DFT results

| formula | case | theory | remark | result |
|---|---|---|---|---|
| Wulff shape of hexagonal (P-3m1) La2O3 | with water at a chemical potential of -1.0 eV from a free molecule's energy at 0 K, built from the faces (0001), (01-11), (10-10), (10-11), (11-20) | r2SCAN+rVV10 | not checked against measurements | area share of the (0001) faces 1 %; area share of the (10-10) faces 26 %; area share of the (01-11) faces 39 %; area share of the (10-11) faces 34 %; area share of the (11-20) faces 0.0 % |
| amorphous ternary oxide containing indium and gallium in a mole ratio of 1 to 2 | O atom (bonded to 1 In and 2 Ga; 3.38 Å from the defect) at interstitial H (charge +1; as a hydroxyl; nearest metals Ga at 2.4 Å, In at 2.6 Å, Ga at 3.1 Å, Ga at 3.2 Å and In at 3.2 Å) | HSE06 on r2SCAN geometries | such values missed their lab check; a learned potential made the glass; includes a lasting rearrangement of the glass | ¹⁷O C_Q 5.61 MHz |